Crystal	Symmetry	Functional	Total magnetic moment per atom [μ_B/atom]
PbIrRbH$_{6}$	R3m, No. 160	r2SCAN meta-GGA	0.0
YLiK$_{2}$F$_{6}$	Fm$\bar{3}$m, No. 225	HSE06 hybrid DFT	0.0
ScHI$_{2}$	R3m, No. 160	r2SCAN+D4	0.0
ScIr2Zn	Fm-3m	r2SCAN meta-GGA	0.0
NbO$_{2}$	P2$_{1}$/c, No. 14	r2SCAN+rVV10	0.0
WRu2B5	P-6m2	B3LYP	0.0
ScCdCsSe$_{3}$	Cmcm, No. 63	r2SCAN+rVV10	0.0
TcW$_{2}$AsSe$_{5}$	Cm, No. 8	optB86b-vdW	0.0
Tc$_{2}$WTi	I4/mmm, No. 139	r2SCAN meta-GGA	0.0
ZnLiRbSe$_{2}$	P3m1, No. 156	r2SCAN+rVV10	0.0
Pd$_{2}$AsTe$_{3}$Se$_{3}$	R3, No. 146	DFT-LDA	0.0
Ru2HfIn	Fm-3m	r2SCAN meta-GGA	0.0
Se$_{6}$Br$_{2}$	C2, No. 5	r2SCAN meta-GGA	0.0
AsOI	P2$_{1}$, No. 4	r2SCAN+D4	0.0
RbNaHF	P4/nmm	r2SCAN+rVV10	0.0
CaSiS$_{3}$	Cmce, No. 64	r2SCAN+rVV10	0.0
CeTiO4	P4/nbm	r2SCAN+rVV10	0.0
SnSb$_{4}$	R$\bar{3}$m, No. 166	r2SCAN+rVV10	0.0
PbLu$_{2}$CaPo$_{2}$	P$\bar{3}$m1, No. 164	DFT (PBEsol)	0.0
Au$_{3}$Cu	Pm$\bar{3}$m, No. 221	r2SCAN meta-GGA	0.0
Cu$_{2}$KS$_{2}$	Pnnm, No. 58	rev-vdW-DF2	0.0
PtKB	P$\bar{6}$m2, No. 187	r2SCAN meta-GGA	0.0
Lu$_{2}$CaTe$_{2}$Br$_{4}$	C2/m, No. 12	r2SCAN+rVV10	0.0
WVNaO$_{6}$	R3, No. 146	r2SCAN+rVV10	0.0
MoWSe$_{4}$	Pmm2, No. 25	r2SCAN+D4	0.0
Ti$_{3}$B$_{4}$N	R$\bar{3}$m, No. 166	r2SCAN meta-GGA	0.0
SnNa$_{2}$O$_{2}$	C2/c, No. 15	r2SCAN+rVV10	0.0
In$_{2}$Na$_{16}$S$_{7}$	P4/mmm, No. 123	r2SCAN+rVV10	0.0
TlLiK$_{2}$F$_{6}$	Fm$\bar{3}$m, No. 225	r2SCAN meta-GGA	0.0
Ga4P4Se3S13	P1	HSE06+D3	0.0
AuCuNa$_{4}$Sb$_{2}$	Pnnm, No. 58	r2SCAN+rVV10	0.0
Hf$_{2}$PtSe$_{4}$S$_{2}$	P$\bar{3}$m1, No. 164	r2SCAN+D4	0.0